First-principles data

Crystal	Case	Theory	Remark	Result
non-crystalline Si22Se78 (at.%)	-	r²SCAN+rVV10	a learned potential made the glass; this method failed its lab check; its conductivities tend to be low	thermal conductivity at 100 K from Allen-Feldman theory 0.115 W/(m K); thermal conductivity at 150 K from Allen-Feldman theory 0.124 W/(m K); thermal conductivity at 200 K from Allen-Feldman theory 0.130 W/(m K); thermal conductivity at 250 K from Allen-Feldman theory 0.133 W/(m K); thermal conductivity at 400 K from Allen-Feldman theory 0.138 W/(m K); thermal conductivity at 500 K from Allen-Feldman theory 0.139 W/(m K)
amorphous Si42Al34Sr24 oxide	-	r²SCAN+rVV10	a learned potential made the glass	mean Z*_Al 2.64 e; mean Z*_O -1.73 e; mean Z*_Si 3.04 e; mean Z*_Sr 2.44 e
non-crystalline O60Ga40	Pt atom occupying a Ga site, mean over sites	HSE06 hybrid DFT	this method missed its lab check; a learned potential made the glass; often inside a band	unrelaxed charge transition level from E_VBM, 0 → -1 in the 0 geometry 4.01 eV; vertical charge transition level below the CBM, charge 0 to -1 -0.26 eV; unrelaxed charge transition level from E_VBM, -2 → -3 in the -2 geometry 4.50 eV; vertical charge transition level below the CBM, charge -2 to -3 -0.74 eV
amorphous As48Ge21Se31	-	r²SCAN+rVV10	a learned potential made the glass	density 4.628 g cm⁻³; Young's modulus of elasticity 26.297 GPa; average CN 2.887; mean bond distance 2.450 Å; ΔE_form -0.018 eV atom⁻¹
non-crystalline La2O3–SrO (33.3 mol% La2O3, 66.7 mol% SrO)	-	r²SCAN+rVV10	a learned potential made the glass	density 5.21 g cm⁻³
non-crystalline Al25Y15O60 (at.%)	-	r²SCAN+rVV10	a learned potential made the glass	density 3.98 g cm⁻³
non-crystalline ZnO–SiO2–In2O3–Ga2O3 (62.2 mol% ZnO, 26.7 mol% SiO2, 6.7 mol% In2O3, 4.4 mol% Ga2O3)	-	r²SCAN+rVV10	a learned potential made the glass	optical dielectric constant 3.42; static dielectric constant ε0 11.2
non-crystalline Ge22As27Te51 (at.%)	-	r2SCAN meta-GGA	a learned potential made the glass	static dielectric constant ε0 23.925